Simulation summary

Q: What does ωB97X-D3(BJ) give for the protonolysis reaction IrF6 + (CH3)2NNH2 → Ir(CH3N(CH3)NH)F5 + HF in the gas phase (remark: spin-contaminated)?
A: The Ir-N bond length in the first product (bond formed by the reaction) is 1.93 Å, the Ir-N Mayer BO (bond formed, product 1) is 1.05 and the partial atomic charge (Hirshfeld) on Ir in product 1 is 0.62 e.